Simulation summary

Crystal	System	Method	Remark	Binding energy offset of the hafnium 4f7/2 photoemission peak from the substrate's own peak [eV]
hydroxylated monoclinic HfO2(-111), with 2.3 terminal OH, 2.3 bridging OH and 2.3 H2O per nm²	surface Hf atom (bonded to 6 O, and to Cl of the adsorbate; 2.4 Å below the adsorbate-free surface's top heavy atom) beside reacted HCl (split into Cl (on Hf) and H (on O)), coverage 0.76 per nm²	HSE06 ΔSCF on r2SCAN+rVV10 geometries	its lab check passed, but had no case like this; other products may be lower; less sure for a transition metal in a compound	0.25